Calculated properties

DFT-PBEsol predicts that the rhombohedral CGePb2 (11-20) surface in No. 160 (thickness t = 8.1 Å) has a mean distance to the nearest neighbour of 2.265 Å, a distance between the film's outermost nuclei of 6.508 Å and a shortest distance between two atoms of 1.877 Å.

MACE-MPA-0 (machine-learned potential) gives cubic CoMnRuSi in No. 216 a bulk modulus of 211 GPa.

DFT-HSE06 gives Rh at the Si position in tetragonal SiTa2 in No. 140 (1 in every 8 substituted) a density of states within about 0.4 eV of the Fermi level of 0.422 states/eV per atom.

DD-r²SCANH+SOC predicts that Sb at the Bi position in cubic Bi4Cu3La3 in No. 220 (1 in every 16 substituted) has a calculated widest gap near the Fermi level of 0.425 eV and a calculated gap between filled and empty levels of 0.425 eV.

DFT-HSE06 predicts that the tetragonal AlAuTa2 (100) surface in No. 139 (thickness t = 9.7 Å) has a density of states within about 0.2 eV of the Fermi level of 0.513 states/eV per atom.

DFT-PBEsol gives alpha-K3NiO2 a calculated gap between filled and empty levels of 0.000 eV.

DFT (LDA) gives the hexagonal As2SiTi3Zr3 (10-10) surface in No. 189 (thickness t = 17.9 Å) (remark: doubtful: it includes the strain energy of another functional's geometry) a surface energy of 2.18 J/m².

r²SCAN+SOC predicts that the hexagonal As2Hf6V (10-10) surface in No. 189 (thickness t = 6.4 Å) has a density of states within about 0.2 eV of the Fermi level of 1.312 states/eV per atom.

DFT-r2SCAN gives Sn substituting for Al in TiTa2AlC2 in P63/mmc (1 in 8) a density of states within about 0.4 eV of the Fermi level of 0.278 states/eV per atom.

vdW-DF-C09 gives Ag at the Mg position in cubic Mg2O4V in No. 227 (1 in every 8 substituted) a density of states within about 0.4 eV of the Fermi level of 0.340 states/eV per atom, a spin polarisation near the Fermi level of 95.13 %, a net spin moment of the cell of 2.999 μB and a largest spin moment on one atom of 0.876 μB.

r²SCAN+D3(BJ) gives a two-dimensional (2D) nanosheet of orthorhombic MoS3SeW in No. 31 (1-layer) (remark: doubtful) an ionization potential of 6.09 eV.

DFT-r2SCAN gives a neutral missing Ni atom (next to 2 Au and 6 Sn) in trigonal Au2CuNi3Sn6 in No. 164 (36-site supercell, all Δμ = 0 relative to the elemental phases) a formation energy of 0.56 eV.

DFT-r2SCAN gives tetragonal AgRh2Sc3 in No. 123 (remark: doubtful: the k-mesh, or the interpolation on it, may be too coarse) a density of states within about 0.2 eV of the Fermi level of 0.463 states/eV per atom.

DFT-r2SCAN predicts that a (100) film of Rh2AgSn2 (about 11 Å thick (on the ordered crystal's own axes), with Ir for the outermost Rh) has a work function of 4.70 eV.

DFT-r2SCAN gives the (100) surface of BaSnNb2O8 in C2/m (9.0 Å film) an ionization potential of 6.20 eV.

DFT-PBEsol predicts that triclinic Mn4Se8TiZr in No. 2 has a net magnetic moment of 1.08 μB per atom.